Computed values

Q: What does r2SCAN+rVV10 give for a freestanding (112)-oriented tetragonal ZrO2 (P42/nmc) thin film with a thickness of 8 cation layers ((a, b, c) = (3.6, 3.6, 5.2) Å for indexing, bare slab in a (1 × 2) simulation cell) (remark: this method missed its lab check; it may have no barrier to the lower form; only metastable)?
A: The (d_1,2 − d_bulk)/d_bulk for cation planes numbered from the face with higher E_vac is -12.6 %, the (d_2,3 − d_bulk)/d_bulk for cation planes numbered from the face with higher E_vac is 6.3 %, the (d_3,4 − d_bulk)/d_bulk for cation planes numbered from the face with higher E_vac is -2.9 %, the (d_4,5 − d_bulk)/d_bulk for cation planes numbered from the face with higher E_vac is 3.3 %, the (d_5,6 − d_bulk)/d_bulk for cation planes numbered from the face with higher E_vac is -5.0 % and the (d_6,7 − d_bulk)/d_bulk for cation planes numbered from the face with higher E_vac is 13.2 %.

Task: estimate the r2SCAN+rVV10 result for an unsupported (101) nanosheet comprising 8 cationic layers of orthorhombic Pca21-HfO2 (polar axis: c, cell: 1x2 (73 Å²), positive face: F⁻ added, negative face: F replaces O, 1 of each per cell) (remark: not checked against measurements).
Answer: cation layer 1–2 spacing change vs. bulk (layer 1 at the positive polar face) -16.4 %, cation layer 2–3 spacing change vs. bulk (layer 1 at the positive polar face) 7.3 %, cation layer 3–4 spacing change vs. bulk (layer 1 at the positive polar face) -0.2 %, cation layer 4–5 spacing change vs. bulk (layer 1 at the positive polar face) 0.8 %, cation layer 5–6 spacing change vs. bulk (layer 1 at the positive polar face) -0.6 % and cation layer 6–7 spacing change vs. bulk (layer 1 at the positive polar face) 6.6 %

Task: estimate the r2SCAN+rVV10 result for a free-standing (101) film of 8 cation layers cut from tetragonal (P42/nmc) Hf0.5Zr0.5O2 (indexed on a 3.6 × 3.6 × 5.2 Å cell, Hf and Zr in alternate planes, with 4 × (O replaced by 2 F) on each face per 45 Å² cell) (remark: not checked against measurements; the film left that phase as it relaxed, and what it became depends on the search).
Answer: (d_1,2 − d_bulk)/d_bulk for cation planes numbered from the face with higher E_vac 8.6 %, (d_2,3 − d_bulk)/d_bulk for cation planes numbered from the face with higher E_vac 0.8 %, (d_3,4 − d_bulk)/d_bulk for cation planes numbered from the face with higher E_vac 1.3 %, (d_4,5 − d_bulk)/d_bulk for cation planes numbered from the face with higher E_vac 1.5 %, (d_5,6 − d_bulk)/d_bulk for cation planes numbered from the face with higher E_vac 1.5 % and (d_6,7 − d_bulk)/d_bulk for cation planes numbered from the face with higher E_vac 0.7 %